We ran transition-state theory on r²SCAN+rVV10 with PBEsol's prefactor on an isolated molybdenum adatom on the (0001) surface of titanium subjected to 1.5% tensile biaxial strain (remark: not checked against measurements; functionals disagree on its spin; only a scale, as the barrier is under 3 kT) and found that its rate per path of hopping in the easiest direction (25 °C) is 1e+11 s⁻¹, its rate per path of hopping in the easiest direction (100 °C) is 1.8e+11 s⁻¹, its rate per path of hopping in the easiest direction (250 °C) is 3.6e+11 s⁻¹ and its rate per path of hopping in the easiest direction (400 °C) is 5.2e+11 s⁻¹.